Simulation summary

1. N substituting for O at the (011) twin boundary in monoclinic HfO2, substituting on the most compressed O site, charge -1, one solute atom per 1.13 nm²: r²SCAN (remark: not checked against measurements; no finite-size charge correction; the two grains differ in potential) segregation energy E_seg (zero: solute substituting in bulk HfO2, negative: bound) -0.19 eV